Q: What does r²SCAN give for ZnAl2SnAs4 in #82?
A: The average volume per atom is 24 Å³/atom.